LDA gives tetragonal TlKSe2 (space group I4/mcm) a formation energy of -0.67 eV/atom.